formula; space group; case; functional; remark; result
Zr5P2S4; R-3m; -; r²SCAN+rVV10; -; "exfoliation energy 23.0 meV/Å²; E_exf 24 meV/atom; Fermi-level DOS of the isolated layer 0.29 per eV per atom; Φ_monolayer 5.79 eV; layer thickness between outermost atomic planes 15.83 Å"
Ta₅Ge₀.₇₅Ga₂.₂₅; I4/mcm; statistically disordered mixed crystal; r2SCAN meta-GGA; -; "heat of mixing -6.8 meV/atom; regular solution parameter Ω -0.097 eV per shared site; mass density 13.99 g/cm³; deviation from Vegard's law, (V − V_Vegard)/V_Vegard 0.0 %"
Sr₂Cu₃O₄Cl₂; I4/mmm; (001) surface, terminated by half a layer of Cl over Sr, from the bulk band edges; HSE06 hybrid DFT; -; E_vac − E_CBM 3.49 eV
CaTi₂O₅; Pbam; (010) surface, terminated by half a layer of Ti₂O₂ over O, from the bulk band edges; HSE06 hybrid DFT; -; E_vac − E_CBM 4.38 eV
Ti2NbSi6; C222; (010) surface, ending in 2 Si over Si; r2SCAN meta-GGA; -; WF 4.36 eV
Mg₃MoN₄; Pmn2₁; Mo on the N site (Mo_{N}), on the 2a site, fractional coordinates 0, 0.83, 0.14; r²SCAN with HSE06 band edges; further charges may be stable; "no-phonon line energy for hole trapping by the defect in charge state +1 2.57 eV; lattice reorganization energy λ (h⁺ capture, initial q = +1) 0.62 eV; peak emission energy E_em for hole capture at charge +1 (if radiative) 1.95 eV; spectral width of the emission at T = 300 K (h⁺ capture, initial q = +1) 0.47 eV"
BaPt4Si4; I4/m; (110) surface, ending in Si over Pt; r2SCAN meta-GGA; -; WF 4.38 eV
ZnInGaO4; R3m; Se on O's site, site 3a at 0 0 0.36; r²SCAN with HSE06 band edges; further charges may be stable; PL band width W(300 K) for electron capture by the +1 state 0.51 eV
InScO₃; Ia3̄; statistically disordered mixed crystal; r2SCAN meta-GGA; -; "heat of mixing 25.4 meV/atom; regular solution parameter Ω 0.254 eV per shared site; mass density 5.51 g/cm³; deviation from Vegard's law, (V − V_Vegard)/V_Vegard 0.3 %"
MgMoO₄·H₂O; P1̄; O-site vacancy (V_{O}), crystallographic site 2i, (x, y, z) = (0.41, 0.03, 0.22); r²SCAN with HSE06 band edges; further charges may be stable; "transition level ε(2+/0) measured from the VBM 2.92 eV; transition level ε(2+/0) measured down from the CBM 2.77 eV"
Ba₂Bi₂O₅; P2₁/c; -; r2SCAN meta-GGA; -; formation enthalpy -2.09 eV per atom
Ag0.367Cu0.633AlO2; R-3m; random alloy; HSE06 hybrid DFT; -; calculated E_gap with SO coupling 3.11 eV